Computed values

[LDA] monoclinic SrMoF6 (C2): maximum local spin moment = 1.047 μ_B
[r²SCAN+SOC] 1T-zirconium(IV) telluride (P-3m1), Ba dopant on a Zr site, 1 out of 9: electronic density of states near the Fermi level (within about 0.4 eV) = 0.300 states/eV per atom
[HSE06] tetragonal MgTiTa (P4/nmm): electronic density of states near the Fermi level (within about 0.4 eV) = 0.648 states/eV per atom, Voigt–Reuss–Hill shear modulus = 51.20 GPa, VRH Young's modulus = 127.6 GPa, elastic constant C11 = 153.5 GPa, elastic constant C12 = 53.41 GPa, elastic constant C13 = 66.36 GPa
[PBEsol] Pb4SnSe2Te3 (Cm): Voigt–Reuss–Hill shear modulus = 27.97 GPa, VRH Young's modulus = 70.14 GPa, isotropic Poisson ratio (VRH) = 0.254, speed of sound (longitudinal, polycrystalline) = 3.253 km/s, S-wave velocity of the polycrystalline material = 1.869 km/s
[r²SCAN+rVV10] monoclinic Sc3GaAl2N6 (Pm), neutral Sc vacancy defect (site 1 of 3), calculated in a cell of 24 atoms (remark: doubtful: the moment doesn't fit the electron count, so bands are partly filled on this k-mesh): calculated largest gap near EF = 1.540 eV, calculated energy gap between occupied and unoccupied states = 0.000 eV
[GAM] Nb5Si3 (P63/mcm), K substituting for Nb (8-fold site), 1 in 20: electronic density of states near the Fermi level (within about 0.4 eV) = 0.709 states/eV per atom
[LDA] SrPb2F6 (Immm), (100) surface, 8.3 Å film: ionization potential = 6.3 eV
[r²SCAN+SOC] orthorhombic Ti3WMo2B4 (Amm2), neutral H in an interstitial position, 30-atom cell, chemical potentials of the pure elements (remark: doubtful: it includes the strain energy of another functional's geometry): E_f = 0.0 eV
[r²SCAN+rVV10] tetragonal Rb2NiBr5 (I4mm), Cs dopant on a Rb site, 1 out of 8: total magnetic moment per cell = 4 μ_B, maximum local spin moment = 0.917 μ_B
[PBEsol+DMFT] rhombohedral CoCu (R-3m): largest lasting magnetic moment of any d shell in the paramagnetic regime = 0.771 μ_B, instantaneous d-shell moment (maximum over sites) = 1.598 μ_B, ratio of the quasiparticle effective mass to the band mass = 2.119
[r2SCAN] triclinic In2Ga2P3As (P1), neutral In-on-Ga antisite (site 4 of 4), 32-atom cell, chemical potentials of the pure elements: E_f = 0.3 eV
[r2SCAN] monoclinic K2CdGeSe2S2 (C2): mixing energy relative to K2CdGeSe4 and K2CdGeS4 in the I-42m structure = 4.972 meV/atom